DFT results

Task: estimate the HSE06 result for FeCo4Ni (P6/mmm).
Answer: calculated band gap 0.00 eV